DFT results

reactant complex of the gas-phase ligand exchange CoCp(CO)2 + AlH3 → CoH(CO)2 + AlH2Cp, 2S+1 = 1
functional: r²SCAN-D4//ωB97X-D3(BJ)
remark: not checked against measurements
relative enthalpy ΔH at 298 K (isolated reactants taken as zero): -64.3 kJ/mol

the reactant complex of the gas-phase abstraction Pt(CH3)3Cp + OH → Pt(CH2)(CH3)2Cp + H2O, doublet
functional: PBE0-D3(BJ)//ωB97X-D3(BJ)
remark: not checked against measurements
relative enthalpy ΔH at 298 K (isolated reactants taken as zero): -16.1 kJ/mol

pre-reaction complex for the gas-phase abstraction reaction RhH(CO)4 + H → Rh(CO)4 + H2, spin-1/2 state
functional: PBE0-D3(BJ)//ωB97X-D3(BJ)
remark: not checked against measurements
relative enthalpy ΔH at 298 K (isolated reactants taken as zero): 0.0 kJ/mol

product complex of the gas-phase ligand exchange Ir(EtCp)(cod) + Al(CH3)3 → Ir(CH3)(cod) + Al(EtCp)(CH3)2, singlet; cod: 1,5-cyclooctadiene
functional: PBE0-D3(BJ)//ωB97X-D3(BJ)
remark: not checked against measurements
relative enthalpy ΔH at 298 K (isolated reactants taken as zero): 7.3 kJ/mol

reactant complex of the gas-phase ligand exchange ScCp2Cl + AlH3 → ScHCp2 + AlH2Cl, 2S+1 = 1
functional: r²SCAN-D4//ωB97X-D3(BJ)
remark: not checked against measurements
relative enthalpy ΔH at 298 K (isolated reactants taken as zero): -85.9 kJ/mol

reactant complex of the gas-phase reaction Ru(C2H5)Cp(CO) + Si(OH)3(Si(OH)3) → Ru(Si(OH)3)2(C2H5)Cp(CO), singlet; second reactant: a molecular model of an oxygen vacancy, which is an Si-Si bond; surface modeled: silica
functional: PW6B95-D3(BJ)//ωB97X-D3(BJ)
remark: not checked against measurements
relative enthalpy ΔH at 298 K (isolated reactants taken as zero): -42.1 kJ/mol

reactant complex of the gas-phase reaction MoO2Br2 + SiF(OH)(OSiH3)2 → MoO2(OSiF(OSiH3)2)Br + HBr, singlet; second reactant: a molecular model of a silanol beside a fluoride; surface modeled: silica
functional: ωB97M-V//ωB97X-D3(BJ)
remark: not checked against measurements
relative enthalpy ΔH at 298 K (isolated reactants taken as zero): -42.9 kJ/mol

the reactant complex of the gas-phase reaction HfCpCl3 + Si(OH)(OSiH3)3 → Hf(OSi(OSiH3)3)Cl3 + CpH, singlet; second reactant: a molecular model of a lone silanol; surface modeled: silica
functional: r²SCAN-D4//ωB97X-D3(BJ)
remark: not checked against measurements
relative enthalpy ΔH at 298 K (isolated reactants taken as zero): -53.8 kJ/mol

encounter complex in the gas-phase protolytic reaction of TiBr4 with N2H4 yielding Ti(NH2NH)Br3 and HBr, 2S+1 = 1
functional: PW6B95-D3(BJ)//ωB97X-D3(BJ)
remark: not checked against measurements
relative enthalpy ΔH at 298 K (isolated reactants taken as zero): -81.8 kJ/mol

reactant complex of the gas-phase abstraction Ru(CH2CHCHCH2)(PhEt) + Cl → Ru(cyclo[C(CHCH3)CHCHCHCHCH])(CH2CHCHCH2) + HCl, doublet; PhEt: ethylbenzene
functional: PBE0-D3(BJ)//ωB97X-D3(BJ)
remark: not checked against measurements
relative enthalpy ΔH at 298 K (isolated reactants taken as zero): -171.2 kJ/mol

product complex of the gas-phase reaction Ru(C2H5)Cp(CO)2 + Si(NH2)4 → Ru(NH2)Cp(CO)2 + Si(NH2)3(CH2CH3), singlet; second reactant: a molecular model of an amino group; surface modeled: silicon nitride
functional: r²SCAN-D4//ωB97X-D3(BJ)
remark: not checked against measurements
relative enthalpy ΔH at 298 K (isolated reactants taken as zero): 64.2 kJ/mol

the reactant complex of the gas-phase protolysis In(CH3)3 + HCOOH → In(HCOO)(CH3)2 + CH4, singlet
functional: PW6B95-D3(BJ)//ωB97X-D3(BJ)
remark: not checked against measurements
relative enthalpy ΔH at 298 K (isolated reactants taken as zero): -42.4 kJ/mol

the reactant complex of the gas-phase ligand exchange WOF4 + AlCl3 → WOClF3 + AlCl2F, singlet
functional: PBE0-D3(BJ)//ωB97X-D3(BJ)
remark: not checked against measurements
relative enthalpy ΔH at 298 K (isolated reactants taken as zero): -73.0 kJ/mol

product complex of the gas-phase ligand exchange Ir(acac)(CO)2 + SiCl4 → IrCl(CO)2 + SiCl3OC(CH3)(CHC(CH3)(O)), singlet; acac: acetylacetonate
functional: ωB97M-V//ωB97X-D3(BJ)
remark: not checked against measurements
relative enthalpy ΔH at 298 K (isolated reactants taken as zero): -20.2 kJ/mol

the reactant complex of the gas-phase insertion MoO2F2 + SiF2 → MoO2(SiF3)F, singlet
functional: ωB97M-V//ωB97X-D3(BJ)
remark: not checked against measurements
relative enthalpy ΔH at 298 K (isolated reactants taken as zero): -30.3 kJ/mol

prereaction complex for the addition WOCl4(g) + N2H4(g) → W(NH2NH)(OH)Cl4(g), 2S+1 = 1
functional: r²SCAN-D4//ωB97X-D3(BJ)
remark: not checked against measurements
relative enthalpy ΔH at 298 K (isolated reactants taken as zero): -84.2 kJ/mol